Task: estimate the DFT-PBEsol result for orthorhombic PbAl2HfO6 in No. 38.
Answer: lowest q = 0 optical phonon frequency ν_opt (minus sign if imaginary) 73.96 1/cm, mean electronic dielectric constant ε∞ 4.869, optical absorption threshold at 10 per micron 4.303 eV, power reflection coefficient at 589 nm 16.19 %, n at 589 nm 2.347 and extinction coefficient k at 589 nm 0.000